First-principles data

Q: What does PBEsol+DMFT give for Mg substituting for Ti (next to 4 Co, 1 Ir and 9 Ti) in Ti4IrCo (space group P4/mmm) (1 in 16)?
A: The largest long-lived d-shell local moment in the paramagnetic state is 0.311 Bohr magnetons and the maximum short-time (τ = 0) d-shell moment is 1.666 Bohr magnetons.

Task: estimate the PBEsol+DMFT result for neutral interstitial chlorine in KGeVCl6 (space group P312, #149) (27-atom supercell).
Answer: largest long-lived d-shell local moment in the paramagnetic state 1.869 Bohr magnetons and maximum short-time (τ = 0) d-shell moment 2.180 Bohr magnetons

Q: What does PBEsol+DMFT give for the lithium lanthanum iron oxide LiLa2FeO6 (space group R-3, #148) (remark: not the ground state)?
A: The largest long-lived d-shell local moment in the paramagnetic state is 2.833 Bohr magnetons and the maximum short-time (τ = 0) d-shell moment is 3.103 Bohr magnetons.

Task: estimate the PBEsol+DMFT result for the tantalum vanadium nitride TaVN (space group P3m1, #156).
Answer: largest long-lived d-shell local moment in the paramagnetic state 0.180 Bohr magnetons and maximum short-time (τ = 0) d-shell moment 1.816 Bohr magnetons

Task: estimate the PBEsol+DMFT result for the Mn-Co-Al compound Mn2CoAl3 (space group P4/mmm, #123).
Answer: largest long-lived d-shell local moment in the paramagnetic state 2.505 Bohr magnetons and maximum short-time (τ = 0) d-shell moment 2.931 Bohr magnetons

Task: estimate the PBEsol+DMFT result for the gadolinium nickel oxide GdNi7O12 (space group Im-3, #204).
Answer: largest long-lived d-shell local moment in the paramagnetic state 1.097 Bohr magnetons and maximum short-time (τ = 0) d-shell moment 1.421 Bohr magnetons

Q: What does PBEsol+DMFT give for MoVPtWSe8 (space group P2, #3)?
A: The largest long-lived d-shell local moment in the paramagnetic state is 0.435 Bohr magnetons, the maximum short-time (τ = 0) d-shell moment is 1.915 Bohr magnetons and the effective mass enhancement is 1.271.

Task: estimate the PBEsol+DMFT result for a neutral manganese vacancy defect (site 1 of 2) in rubidium manganese selenide Rb2Mn3Se4 (space group Ibam, #72) (36-atom supercell) (remark: not the ground state).
Answer: largest long-lived d-shell local moment in the paramagnetic state 4.752 Bohr magnetons and maximum short-time (τ = 0) d-shell moment 4.780 Bohr magnetons

Task: estimate the PBEsol+DMFT result for the (010) surface of La2NiTiO6 (space group P21/c) (11.1 Å film).
Answer: largest long-lived d-shell local moment in the paramagnetic state 1.856 Bohr magnetons and maximum short-time (τ = 0) d-shell moment 1.902 Bohr magnetons

Q: What does PBEsol+DMFT give for a neutral zinc-on-tungsten antisite defect in W-Ru-Zn compound WRu2Zn (space group Fm-3m, #225) (32-atom supercell)?
A: The largest long-lived d-shell local moment in the paramagnetic state is 0.031 Bohr magnetons and the maximum short-time (τ = 0) d-shell moment is 1.466 Bohr magnetons.

Q: What does PBEsol+DMFT give for Mg substituting for Mn in MnPt7 (space group I4/mmm) (1 in 4)?
A: The largest long-lived d-shell local moment in the paramagnetic state is 4.114 Bohr magnetons and the maximum short-time (τ = 0) d-shell moment is 4.193 Bohr magnetons.

Q: What does PBEsol+DMFT give for awaruite (Ni3Fe)?
A: The largest long-lived d-shell local moment in the paramagnetic state is 2.525 Bohr magnetons and the maximum short-time (τ = 0) d-shell moment is 2.748 Bohr magnetons.